{"formula": "free-standing (112) slab of tetragonal (P42/nmc) Hf0.5Zr0.5O2 with 8 cation layers", "case": "indexed on a 3.6 × 3.6 × 5.2 Å cell, Hf and Zr in alternate planes, with 3 × (O replaced by NH) on each face per 37 Å² cell", "xc": "r2SCAN+rVV10", "remark": "not checked against measurements", "mean bond length of N bound to 4 cations (inside the film) [Å]": 2.16, "mean Bader charge of N bound to 4 cations (inside the film) [e]": -1.68}
{"formula": "free-standing (101) slab of polar orthorhombic (Pca21) HfO2 with 8 cation layers", "case": "polar axis c, with 3 × (O replaced by NH) on each face per 36 Å² cell", "xc": "r2SCAN+rVV10", "remark": "not checked against measurements; it may have no barrier to the lower form; only metastable", "mean bond length of N bound to 4 cations (inside the film) [Å]": 2.13, "mean Bader charge of N bound to 4 cations (inside the film) [e]": -1.66}
{"formula": "3-cation-layer free-standing (0001) slab of hexagonal wurtzite AlN (P63mc)", "case": "2×2 cell, with 3 × (OH⁻ added on the positive face and H⁺ added on the negative face) per 33 Å² cell", "xc": "r2SCAN+rVV10", "remark": "not checked against measurements", "average M–N_4c bond length on the positive polar face [angstrom]": 1.90, "mean net Bader charge of N coordinated to 4 metal atoms at the positive polar face [e]": -2.37, "mean bond length ⟨d⟩ between NH and its 3 cation neighbours on the face with positive bound charge [angstrom]": 2.01, "average net Bader charge of 3-fold cation-coordinated NH at the positive polar surface [e]": -1.57, "mean bond length ⟨d⟩ between NH2 and its 2 cation neighbours on the face with positive bound charge [angstrom]": 2.02, "average net Bader charge of 2-fold cation-coordinated NH2 at the positive polar surface [e]": -0.82}
{"formula": "free-standing (100) slab of antipolar orthorhombic (Pbca) ZrO2 with 6 cation layers", "case": "indexed on a 10.1 × 5.3 × 5.1 Å cell, with 1 × (3 O replaced by 2 N) on each face per 27 Å² cell", "xc": "r2SCAN+rVV10", "remark": "not checked against measurements", "mean d(M–N_4c) at the surface [angstrom]": 2.12, "avg. Bader charge of surface N (CN = 4) [e]": -1.68, "mean d(M–O_2c) at the surface [angstrom]": 2.03, "avg. Bader charge of surface O (CN = 2) [e]": -1.31, "mean d(M–O_4c) at the surface [angstrom]": 2.20, "avg. Bader charge of surface O (CN = 4) [e]": -1.38}
{"formula": "free-standing (0001) film of 8 cation layers cut from layered hexagonal (P63/mmc) GaN", "case": "indexed on a 3.3 × 3.3 × 4.7 Å cell, bare", "xc": "r2SCAN+rVV10", "remark": "not checked against measurements", "mean d(M–N_4c) at the surface [angstrom]": 2.01, "avg. Bader charge of surface N (CN = 4) [e]": -1.61}
{"formula": "free-standing β-Ga2O3 (-201) slab (C2/m phase) with 6 cation layers", "case": "indexed on a 12.2 × 3.0 × 5.8 Å cell, 2×1 cell, with 1 × (3 O replaced by 2 N) on each face per 45 Å² cell", "xc": "r2SCAN+rVV10", "remark": "not checked against measurements", "mean bond length of N bound to 4 cations (inside the film) [Å]": 1.96, "mean Bader charge of N bound to 4 cations (inside the film) [e]": -1.58}
{"formula": "a free-standing (101) film of 6 cation layers cut from rutile (P42/mnm) SnO2", "case": "with 1 × (3 O replaced by 2 N) on each face per 27 Å² cell", "xc": "r2SCAN+rVV10", "remark": "not checked against measurements", "mean bond length of N bound to 4 cations (inside the film) [Å]": 2.08, "mean Bader charge of N bound to 4 cations (inside the film) [e]": -1.60}